DFT results

Formula; Space group; Case; Theory; Remark; Result
Cd5S3SeTe; Imm2; (010) surface, 4.3 Å film; DFT-HSE06; -; calculated lowest direct bandgap 2.323 eV
WMo₂VTe₈; P1; Te(Mo)⁰ center (site 1 of 2), supercell size: 24 atoms; DFT-HSE06; doubtful; "net magnetic moment of the simulation cell (spin only) 2.223 μ_B; maximum atom-resolved spin moment 1.664 μ_B"
(100) In₃PAs₂ surface; Imm2; film thickness 8.5 Å; vdW-DF-C09; -; CBM depth below vacuum 4.0 eV
Ge₆SSeTe₄; P3m1; Cl(S) center, sublattice concentration 1/4; TM; doubtful: it includes the strain energy of another functional's geometry; substitutional energy 0.1 eV